the reaction CH3CO* → CH3* + CO* on Ru(10-11) was studied in optB88-vdW//rev-vdW-DF2 (remark: not checked against measurements), where its surface reaction energy ΔE, each adsorbate in its own cell equals -0.39 eV.
Within r²SCAN+rVV10//rev-vdW-DF2, the reaction CCHCHCHC* → CHCHCHC* + C* on Si-terminated ZrSi2(021) (axes c < a < b) (remark: not checked against measurements) is found to have a surface reaction energy ΔE, each adsorbate in its own cell of -0.61 eV.
CH3C(CH)CH* → CH3C(C)CH* + H* on Al/Sc-terminated Al3Sc(111) was studied in rev-vdW-DF2 (remark: not checked against measurements), where its surface reaction energy ΔE, each adsorbate in its own cell equals 0.48 eV.
The reaction O-H* + O-Zr(C5H5)(NMe2)2* → (O)2Zr(C5H5)(NMe2)* + HNMe2 (later ligand exchange; following O-H* + ZrCp(NMe2)3 → O-Zr(C5H5)(NMe2)2* + HNMe2; the grafted Zr is bonded to two O of the surface) on hydroxylated monoclinic ZrO2(-111), with 4.5 bridging OH per nm² (1.33 nm² cell) was studied in rev-vdW-DF2//r²SCAN+rVV10 (remark: not checked against measurements; may be largely strain), where its reaction energy to the separated products equals 0.43 eV, its reaction energy ΔE before by-product desorption, products adsorbed equals 0.03 eV and its energy cost of desorbing the gaseous product from the surface equals 0.40 eV.
Within rev-vdW-DF2, the reaction MoF5* + BH2* → MoF4* + BH2F* on Mo(110) (remark: this method puts whole depositions too far uphill) is found to have a surface reaction energy ΔE, each adsorbate in its own cell of -0.36 eV.
Within r²SCAN on r²SCAN+rVV10 geometries, the reaction Mg-O + H2O → Mg-OH + H-O of one molecule with one Mg-O bond in non-crystalline CaMgSi2O6 (at one 2.1 Å bond picked for a low transition state, with the attacked Mg bonded to 4 O, and the leaving O to 1 Si, 1 Mg and 2 Ca at angles of 92°, 97° and 110° to the bond) (remark: the same calculation in r2SCAN+rVV10 missed its lab check on reaction energies; a learned potential made the glass; other bonds change too; the search is unsure in glasses with a metal; the molecule falls apart with next to no barrier; includes a lasting rearrangement of the glass) is found to have an E(product) − E(empty glass) − E(free molecule) of -0.36 eV.
Within optB88-vdW//rev-vdW-DF2, the reaction Ni(CH3N(CH3)CH2C(CH3)O)(dmap)* → Ni(dmap)* + CH3N(CH3)CH2C(CH3)O* on Ni-terminated δ-Ni2Si(100) (axes b < a < c) (dmap: 1-dimethylamino-2-propoxide) (remark: this method puts whole depositions too far uphill) is found to have a surface reaction energy ΔE, each adsorbate in its own cell of -0.72 eV.
the reaction MoH2Cp2* → MoHCp2* + H* on Si-terminated tetragonal MoSi2(112) was studied in RPBE//rev-vdW-DF2 (remark: this method puts whole depositions too far uphill), where its surface reaction energy ΔE, each adsorbate in its own cell equals -0.46 eV.
The etch step (*O)2SiF2 + H(g) → (*O)SiHF2 + *O• (H• breaking the Si-O back bond, from the Si side; once the site has reacted with 1 HF) on crystalline SiO2 in the α-cristobalite form, (101) face, with 4.9 F atoms/nm² (in-plane supercell area: 1.63 nm2) was studied in rev-vdW-DF2//r²SCAN+rVV10 (remark: not checked against measurements; other bonds change too), where its reaction energy from the separated reactants to the product equals 1.53 eV.
The reaction Nb-O + H2O → Nb-OH + H-O of one molecule with one Nb-O bond in amorphous Nb2O5 (mean over 3 typical bonds) was studied in r²SCAN on r²SCAN+rVV10 geometries (remark: the same calculation in r2SCAN+rVV10 missed its lab check on reaction energies; a learned potential made the glass; the search is unsure in glasses with a metal; at some sites the attacked bond doesn't fully break), where its E(product) − E(empty glass) − E(free molecule) equals 0.00 eV.
Within HSE06-D3(BJ)//r²SCAN+rVV10, the etch step (*Si)GeI3 → *SiI + GeI2(g) (GeI2 leaving) on Si(111):H (1 H per top Si) (lateral cell size: 1.15 nm²) (remark: r2SCAN+rVV10 missed its lab check on desorption) is found to have a reaction energy to separated products of 1.06 eV.
Within rev-vdW-DF2, the reaction SiCl3F* → SiCl3* + F* on Si-terminated IrSi(011) (axes b < a < c) (remark: not checked against measurements) is found to have a surface reaction energy ΔE, each adsorbate in its own cell of -1.50 eV.